DFT results

With PBEsol, we obtain for intermetallic CoIn₃Ni₄ (#123) a formation energy per atom of -0.04 eV/atom.